{"compound": "elementary step MoO(CH3)Cl3* + H* → MoOCl3* + CH4* on Mo(321)", "method": "harmonic transition-state theory on optB88-vdW//rev-vdW-DF2", "remark": "the same calculation in rev-vdW-DF2 missed its lab check on barriers; only an estimate, as no saddle converged; further bonds break past the saddle", "log10 of the forward rate constant in s⁻¹ (200 °C, per site at unit coverages)": 4.8, "log10 of the forward rate constant in s⁻¹ (300 °C, per site at unit coverages)": 6.4, "log10 of the forward rate constant in s⁻¹ (400 °C, per site at unit coverages)": 7.5, "log10 of the backward rate constant in s⁻¹ (300 °C, per site at unit coverages)": 4.0}